Computed values

rev-vdW-DF2//r²SCAN+rVV10 run on OH-terminated SiO2(101) (α-cristobalite, single silanols, 4.9 OH nm⁻²), etch step (*O)3Si(NH2) + HCl(g) → (*O)3SiCl + NH3(g) (HCl replacing NH2), cell area 1.63 nm² (remark: r2SCAN+rVV10 missed its lab check on barriers; a higher saddle may lie on the way; the saddle covers only a later part of the step) finished: activation energy barrier with the start of the path taken as zero = 0.77 eV, relative TS energy (separated reactants = 0) = -0.02 eV
r²SCAN+rVV10 run on Si(111) with a single hydrogen atom chemisorbed on each first-layer silicon atom, etch step (*Si)Si(OH)3 + H2O(g) + H2O(g) → *SiH + H2O(g) + Si(OH)4(g) (H2O breaking the last Si-Si back bond, with a second H2O as the proton's relay; once the site has reacted with 2 H2O), cell area 1.15 nm² (remark: this method missed its lab check on barriers) finished: activation barrier (from an intermediate) = 1.32 eV, relative TS energy (separated reactants = 0) = 0.12 eV